r²SCAN+U gives a (0001) slab of Fe₃In₂GaO₉ (P6₃/mcm) (remark: may be polar) an E_surf of 1.42 J m-2. GGA-PBEsol gives a (001) slab of Li₂Pd₂H (Cmce) an E_surf of 1.17 J m-2. r²SCAN gives a (105) slab of TaNb₂ (I4/mmm) an E_surf of 2.44 J m-2. r²SCAN+U+rVV10 gives a (210) slab of CuMnVO₄ (Pnma) (remark: perhaps lowered by a distortion) an E_surf of 0.72 J m-2. r²SCAN gives a (101̄4) slab of Nb₂V₄O₉ (P3̄c1) an E_surf of 1.52 J m-2. r²SCAN gives a (112) slab of Ba₄Mn₂TaSbO₁₁F (I4mm) an E_surf of 0.94 J m-2. r²SCAN predicts that a (213) slab of ZrNb₃Fe₈ (I4̄2d) has an E_surf of 2.68 J m-2. r²SCAN predicts that a (015) slab of CuZr₂N₃ (Immm) has an E_surf of 1.24 J m-2.